First-principles data

Task: estimate the DFT-PBEsol result for W2C3 (space group Imm2).
Answer: formation energy per atom 0.71 eV atom⁻¹